Simulation summary

- monoclinic In1 N6 Sc1 Y4 (Pm): LDA (remark: doubtful: it includes the strain energy of another functional's geometry) formation energy referenced to the P2/m phases of Sc$_5$InN$_6$ and Y$_5$InN$_6$ 28.38 meV atom⁻¹